| Compound | Space group | Case | Functional | Remark | Result |
|---|---|---|---|---|---|
| rhombohedral AgBr3Co | R3c | - | hybrid DFT (HSE06) | - | calculated smallest direct gap 3.12 eV |
| orthorhombic AlMgO4V | Imma | - | DFT (r2SCAN) | - | crystal density 3.92 g/cc; decomposition energy ΔE_d (compound minus competing phases) 22 meV per atom; cohesion energy 6.04 eV/atom |
| monoclinic B2BeC2 | Pm | - | hybrid DFT (HSE06) | - | calculated smallest direct gap 3.18 eV |
| cubic Fe6HMn2 | Fm-3m | - | DFT (r2SCAN) | - | magnetic moment per atom 0.54 μB/atom |
| monoclinic CoSc2Si2 | C2/m | - | DFT (r2SCAN) | - | heat of formation -0.82 eV/atom |
| orthorhombic CrLi3MgMo2NiO8 | C222 | - | r2SCAN+U | - | magnetic moment per atom 0.00 μB/atom |
| monoclinic Se6TaV2Zr | P21/m | - | r2SCAN+rVV10 | - | magnetic moment per atom 0.00 μB/atom |
| triclinic CaCoCrSe6W | P1 | - | DFT (r2SCAN) | the magnetic order is undecided | magnetic moment per atom 0.03 μB/atom |
| Tl3In2O5(OH)5 | Pmn21 | (150) surface | r2SCAN+rVV10 | - | γ_surf 0.96 J/m^2 |
| orthorhombic Mn23Re6 | Fmm2 | - | DFT (r2SCAN) | - | bulk modulus B_0 111 GPa |
| monoclinic I5O3W3 | P21/c | no spin | r2SCAN+rVV10 | - | calculated smallest direct gap 0.67 eV |
| monoclinic HfS4Sr2 | P21/c | (010) surface plane | r2SCAN+rVV10 | perhaps lowered by a distortion | γ_surf 0.64 J/m^2 |